DFT results

Q: What does PBE give for Rh$_3$Ir (Pnnm, no. 58)?
A: The net magnetization is 0.00 μB per atom.

Task: estimate the HSE06+D3 result for Cu$_2$Al$_2$SeS$_3$ (Pm, no. 6).
Answer: net magnetization 0.00 μB per atom

Q: What does r2SCAN give for Na3Dy5Cl18 (Pm) (remark: 4f moments left out)?
A: The net magnetization is 0.00 μB per atom.

Q: What does rev-vdW-DF2 give for TiGeO3 (R-3)?
A: The net magnetization is 0.00 μB per atom.

Q: What does r2SCAN give for La$_2$Os$_2$Cl (P$\bar{6}$m2, no. 187)?
A: The net magnetization is 0.00 μB per atom.

Q: What does r²SCAN+rVV10 give for Mg$_2$GaSbO$_6$ (R3, no. 146)?
A: The net magnetization is 0.00 μB per atom.

Q: What does PBE give for ScZr$_2$Te$_6$ (P$\bar{3}$1m, no. 162)?
A: The net magnetization is 0.00 μB per atom.

Q: What does r²SCAN+rVV10 give for SrHgO$_2$ (R$\bar{3}$m, no. 166)?
A: The net magnetization is 0.00 μB per atom.

Q: What does r²SCAN+rVV10 give for Sc$_2$RuAl (Fm$\bar{3}$m, no. 225)?
A: The net magnetization is 0.00 μB per atom.

Task: estimate the PBE result for BaMgSi (P4/nmm).
Answer: net magnetization 0.00 μB per atom

Task: estimate the r2SCAN result for Mn2Ni3Sn2 (P-4m2).
Answer: net magnetization 1.19 μB per atom

Q: What does r2SCAN give for Ni2Si (P-62m)?
A: The net magnetization is 0.00 μB per atom.

Q: What does r2SCAN give for DyRu₂Si₂ (No. 139) (remark: 4f moments left out)?
A: The net magnetization is 0.00 μB per atom.

Q: What does r2SCAN give for CoCuGa (P4mm, no. 99)?
A: The net magnetization is 0.19 μB per atom.

Q: What does PBE give for rocksalt ZrC?
A: The net magnetization is 0.00 μB per atom.

Q: What does r2SCAN give for InGaS$_3$ (P$\bar{1}$, no. 2)?
A: The net magnetization is 0.00 μB per atom.

Q: What does HSE06 give for Tl2Zn3S4 (C222)?
A: The net magnetization is 0.00 μB per atom.

Task: estimate the rev-vdW-DF2 result for TlAl$_3$P$_2$S$_2$ (I$\bar{4}$m2, no. 119).
Answer: net magnetization 0.00 μB per atom

Q: What does r²SCAN+rVV10 give for ThSnS$_3$ (Pnma, no. 62)?
A: The net magnetization is 0.00 μB per atom.

Task: estimate the r2SCAN result for ScMg$_3$ (P4/nmm, no. 129) (remark: the magnetic order is undecided).
Answer: net magnetization 0.08 μB per atom

Q: What does vdW-DF-cx give for LiTi$_2$S$_4$ (P3m1, no. 156)?
A: The net magnetization is 0.00 μB per atom.

Q: What does PBEsol give for Sc$_2$O$_2$Se (P$\bar{3}$m1, no. 164)?
A: The net magnetization is 0.00 μB per atom.

Task: estimate the r2SCAN result for B8 MgTe.
Answer: net magnetization 0.00 μB per atom

Task: estimate the r2SCAN result for BaLa$_2$Al$_2$Si$_2$ (Immm, no. 71).
Answer: net magnetization 0.14 μB per atom

Task: estimate the r²SCAN+rVV10 result for AcPtSi (P4/nmm, no. 129).
Answer: net magnetization 0.00 μB per atom

Q: What does r²SCAN+rVV10 give for MoH$_2$ (P6$_3$mc, no. 186)?
A: The net magnetization is 0.00 μB per atom.

Q: What does r²SCAN+rVV10 give for Hg$_5$P$_2$Cl$_4$ (P2$_1$, no. 4)?
A: The net magnetization is 0.00 μB per atom.

Task: estimate the r²SCAN+rVV10 result for Zr$_2$VAs$_2$ (I4/mmm, no. 139).
Answer: net magnetization 0.00 μB per atom

Q: What does r2SCAN give for murashkoite (FeP)?
A: The net magnetization is 0.00 μB per atom.

Q: What does r2SCAN give for GdCoGa$_2$ (Cmmm, no. 65)?
A: The net magnetization is 0.00 μB per atom.

Q: What does r2SCAN give for LiZnVO₄ (lithium zinc vanadate) (R3)?
A: The net magnetization is 0.00 μB per atom.

Task: estimate the r²SCAN+rVV10 result for CaNiGe (Pnma).
Answer: net magnetization 0.00 μB per atom